Computed values

Calculations on a Ga dopant on a Co site (Ga_Co) (6-fold site) in nonacobalt octasulfide (Co₉S₈) (I4/mmm) (substituted fraction x = 1/18) with DFT-LDA yield a D(E) averaged from about 0.4 eV below to about 0.4 eV above EF of 0.565 states/eV per atom.